Calculations on NbSbO4 [No. 14] with G0W0 from r²SCAN, before the exciton yield a calculated G0W0 band gap without excitonic effects of 4.14 eV.